Computed values

crystal  space group  functional  result
CoFe4O8  R3m  r²SCAN+U  largest local moment 3.88 Bohr magnetons; net magnetization 0.41 T; E(lowest non-FM order) − E(FM) -297 meV per magnetic atom
monoclinic NaNiO2  -  r²SCAN+U  energy difference ΔE = E(AFM) − E(FM) with both states in the same structure -4.5 meV per magnetic atom; change in the magnetic energy difference (antiparallel minus parallel) per 1% volume increase -0.21 meV per magnetic atom; volume change on going from antiparallel to parallel spin order -0.07 %; ratio of local moment magnitudes in the ferromagnetic state to those in the antiferromagnetic state 0.98